We ran r²SCAN on HSE06 geometries on Zn on Si's site in 3C-SiC (space group F-43m) (3C polytype, charge 0, spin 1, about C3v symmetry, nucleus: Zn with 4 C at 1.96 to 2.09 Å, part of the defect, 2.08 Å from the atom with the most spin) (remark: the isotropic part lacks core polarization) and found that its ⁶⁷Zn isotropic hyperfine interaction A_iso is -37.1 MHz and its ⁶⁷Zn anisotropic hyperfine constant b (A∥ = a + 2b) is -5.63 MHz.

When the W–Zn complex (W(In)–Zn(Ga)) in monoclinic IGZO (InGaZnO4) (space group #10) (Ga and Zn ordered in rows, charge 0, spin 1, on the In site with 6 O at a mean 2.19 Å, about Cs symmetry, nucleus: Zn with 4 O at 1.97 to 2.07 Å, part of the defect, 3.62 Å from the atom with the most spin) is calculated with r²SCAN on HSE06 geometries (remark: sensitive to the k-mesh; the isotropic part lacks core polarization), the ⁶⁷Zn isotropic hyperfine interaction A_iso is 2.00 MHz and the ⁶⁷Zn anisotropic hyperfine constant b (A∥ = a + 2b) is 0.14 MHz.

When Cr on Zn's site in wurtzite ZnO (space group P63mc) (charge +1, spin 3/2, about Cs symmetry, nucleus: Zn with 4 O at 1.95 to 2.05 Å, 3.21 Å from the atom with the most spin) is calculated with PBEsol on HSE06 geometries (remark: the isotropic part lacks core polarization), the ⁶⁷Zn isotropic hyperfine interaction A_iso is 3.12 MHz and the ⁶⁷Zn anisotropic hyperfine constant b (A∥ = a + 2b) is 0.18 MHz.

When Zn on B's site in BN (space group F-43m) (charge 0, spin 1/2, about C3v symmetry, nucleus: Zn with 4 N at 1.80 to 1.86 Å, part of the defect, 1.86 Å from the atom with the most spin) is calculated with r²SCAN on HSE06 geometries (remark: the isotropic part lacks core polarization), the ⁶⁷Zn isotropic hyperfine interaction A_iso is -30.2 MHz and the ⁶⁷Zn anisotropic hyperfine constant b (A∥ = a + 2b) is 15.6 MHz.